Calculations on Zn₂BN₂Cl (C2/c) with PET-MAD-S 1.6 (machine-learned potential) yield a Hill shear modulus of 33.22 GPa, a Young's modulus (Voigt–Reuss–Hill average) of 89.12 GPa, a Poisson's ratio νH in the Hill approximation of 0.341, a speed of sound (longitudinal, polycrystalline) of 5.816 km s⁻¹, a transverse elastic wave velocity in the polycrystal of 2.855 km s⁻¹ and a θD^el of 396.8 K.